Simulation summary

Within DFT (PBEsol), ordered Ga0.2Al0.8N (space group No. 160) is found to have a directional harmonic mean hole mass ⟨1/m_h*⟩⁻¹ of 0.683 m_0, a Voigt–Reuss–Hill shear modulus of 116.3 GPa, a Hill-averaged Young's modulus of 292.0 GPa, a C11 of 394.8 GPa and a C12 of 120.1 GPa.